First-principles data

Crystal, Space group, Case, Functional, Result
As₂P₂Zn₄Zr, P4/mmm, -1% biaxial strain in the (001) plane, GGA-PBEsol, average DOS within approximately ±0.2 eV of the Fermi level 0.193 states/eV per atom; E(ε) − E(0) 2.127 meV per atom; half-trace of the in-plane stress tensor (compression negative) -1.690 GPa
ordered HfS₀.₅SeTe₀.₅, P3m1, at 1 GPa, PBE+D3(BJ), average DOS within approximately ±0.2 eV of the Fermi level 0.205 states/eV per atom
breithauptite (NiSb), P63/mmc, started as P63/mmc, RPBE, average DOS within approximately ±0.2 eV of the Fermi level 0.537 states/eV per atom; average Fermi velocity 5.953 10⁵ m/s
CHf₂N₂Zr, I4/mmm, -2.4% biaxial strain in the (001) plane, WC, average DOS within approximately ±0.2 eV of the Fermi level 0.228 states/eV per atom
MoNTa, P3m1, -, PW91, average DOS within approximately ±0.2 eV of the Fermi level 0.618 states/eV per atom; average Fermi velocity 5.529 10⁵ m/s
AuO₂ (gold dioxide), P4₂/mnm, -, r²SCAN, average DOS within approximately ±0.2 eV of the Fermi level 0.277 states/eV per atom; total-energy difference E − E_Fd3̄m -234.8 meV per atom
Au₃In₂Sb, C2/m, -, revTPSS, average DOS within approximately ±0.2 eV of the Fermi level 0.356 states/eV per atom
TiZrNTe2, -, sheet, GGA-PBEsol, average DOS within approximately ±0.2 eV of the Fermi level 0.374 states/eV per atom
Al₂Ge₂Se₅, P3̄m1, -, r²SCAN, average DOS within approximately ±0.2 eV of the Fermi level 0.021 states/eV per atom
hexagonal zirconium ruthenium phosphide, -, -, r²SCAN, average DOS within approximately ±0.2 eV of the Fermi level 0.596 states/eV per atom
B₄CoFe₃, Pm, -, r²SCAN, average DOS within approximately ±0.2 eV of the Fermi level 0.578 states/eV per atom; spin polarization near the Fermi level -28.54 %; largest on-site spin moment 2.081 μ_B
ordered Ta₀.₅Nb₀.₅As₀.₅P₀.₅, Imm2, -1.2% biaxial strain in the (010) plane, DFT-LDA, average DOS within approximately ±0.2 eV of the Fermi level 0.161 states/eV per atom; average Fermi velocity 3.469 10⁵ m/s
HfVSiGe, Pmm2, at 10 GPa, GGA-PBEsol, average DOS within approximately ±0.2 eV of the Fermi level 0.481 states/eV per atom
As₂MoNb, P6̄m2, +3.6% shear strain between [1-100] and [11-20], GGA-PBEsol, average DOS within approximately ±0.2 eV of the Fermi level 0.699 states/eV per atom; E(ε) − E(0) 4.365 meV per atom; shear stress τ 2.413 GPa
WMoN2, P-3m1, -0.5% biaxial strain in the (0001) plane, GGA-PBEsol, average DOS within approximately ±0.2 eV of the Fermi level 0.431 states/eV per atom; average Fermi velocity 7.502 10⁵ m/s; E(ε) − E(0) 1.162 meV per atom; half-trace of the in-plane stress tensor (compression negative) -3.639 GPa
WC-type niobium(III) nitride, P6̄m2, -, WC, average DOS within approximately ±0.2 eV of the Fermi level 0.125 states/eV per atom